Calculated properties

## MgIr2N6 (space group Cmmm)
MACE-MPA-0 (machine-learned potential) results
remark: without LO-TO splitting
top zone-centre optical mode: 767 cm⁻¹

## LiCe2OsO6 (space group P21/c)
SevenNet-0 (machine-learned potential) results
remark: without LO-TO splitting
top zone-centre optical mode: 536 cm⁻¹

## InTi7N2 (space group Fm-3m, cubic)
MACE-MPA-0 (machine-learned potential) results
remark: without LO-TO splitting
top zone-centre optical mode: 487 cm⁻¹

## RhIrMnV (space group Pmmm, orthorhombic)
LDA results
remark: without LO-TO splitting
top zone-centre optical mode: 239 cm⁻¹

## MnRbCsCl4Br2 (space group I-4m2, tetragonal)
PET-OMat-S (machine-learned potential) results
remark: without LO-TO splitting
top zone-centre optical mode: 324 cm⁻¹

## ZrAl4GeO10 (space group Amm2, orthorhombic)
SevenNet-l3i5 (machine-learned potential) results
remark: without LO-TO splitting
top zone-centre optical mode: 843 cm⁻¹

## Cu4Cr (space group I4/m, tetragonal)
MACE-MPA-0 (machine-learned potential) results
remark: without LO-TO splitting
top zone-centre optical mode: 223 cm⁻¹

## GaCdNi4Ti2 (space group P4/mmm, tetragonal)
PBEsol results
remark: without LO-TO splitting
top zone-centre optical mode: 281 cm⁻¹

## KYbSe2 (space group P63/mmc)
PET-OMat-S (machine-learned potential) results
remark: without LO-TO splitting
top zone-centre optical mode: 194 cm⁻¹

## NiTi6S2 (space group P-62m, hexagonal)
PET-OMat-S (machine-learned potential) results
remark: without LO-TO splitting
top zone-centre optical mode: 332 cm⁻¹

## Au2Sr2PAs (space group P-6m2, hexagonal)
PBEsol+D3 results
remark: without LO-TO splitting
top zone-centre optical mode: 215 cm⁻¹

## Fe4B3 (space group C2/c)
MACE-MPA-0 (machine-learned potential) results
remark: without LO-TO splitting
top zone-centre optical mode: 705 cm⁻¹

## CdLi2Co6Si3 (space group Cmmm, orthorhombic)
r2SCAN results
remark: without LO-TO splitting
top zone-centre optical mode: 457 cm⁻¹

## ZnRu4Ta3 (space group R-3m, rhombohedral)
PET-OMat-S (machine-learned potential) results
remark: without LO-TO splitting
top zone-centre optical mode: 202 cm⁻¹

## RhLaP (space group P6_3/mmc, hexagonal)
PET-OMAD-S (machine-learned potential) results
remark: without LO-TO splitting
top zone-centre optical mode: 306 cm⁻¹

## Ta7Fe (space group Im-3m)
PET-OMat-S (machine-learned potential) results
remark: without LO-TO splitting
top zone-centre optical mode: 179 cm⁻¹